DFT results

Formula  Symmetry  System  Functional  Ionization energy [eV]
SrH4N2  I41/amd, #141  (110) slab, d_slab = 7.7 Å  DFT (LDA)  4.35